Computed values

junction between Al0.75In0.25P and GaAs (substrate: GaAs(001)) by HSE06 + spin-orbit coupling -> conduction band lineup (GaAs measured from Al0.75In0.25P) 0.0783 eV, valence band lineup (Al0.75In0.25P measured from GaAs) -0.823 eV, theoretical band gap Eg of Al0.75In0.25P 2.05 eV, theoretical band gap Eg of GaAs 1.30 eV
tetragonal InGaSb2(001) [zincblende (100)] on top of cubic BaSnO3(100) by r2SCAN+rVV10 -> interface separation energy 1.22 J/m2, shortest interatomic distance across the interface 1.91 Å, potential step due to the interface dipole 0.739 eV
I4/mcm Mo2B(101) on R-3m PdCoO2(0001), fit 2 by r2SCAN+rVV10 -> interface separation energy 5.16 J/m2, shortest interatomic distance across the interface 2.15 Å, interfacial contact potential -0.408 eV
zinc silicate phase IV by an estimate of the branch point (r2SCAN) -> charge neutrality level (CNL) measured from the top of the valence band 3.32 eV